- tetragonal Ba<sub>4</sub>H<sub>4</sub>AtCl<sub>3</sub> (space group I4mm): r²SCAN harmonic mean of the directional hole effective masses 0.997 m₀, maximum phonon frequency at Γ (simulation cell) 911.3 1/cm, energy relative to the composition-weighted average of BaHAt and BaHCl in their P4/nmm forms 43.64 meV per atom
- monoclinic ZnInGaZrN<sub>4</sub> (space group Pm): r²SCAN (remark: doubtful) harmonic mean of the directional hole effective masses 0.435 m₀
- monoclinic Ag<sub>2</sub>Al<sub>2</sub>SO<sub>3</sub> (space group Pc): LDA (remark: doubtful) harmonic mean of the directional hole effective masses 2.152 m₀
- monoclinic CsGeFBr<sub>2</sub> (space group P2<sub>1</sub>/m): WC harmonic mean of the directional hole effective masses 1.029 m₀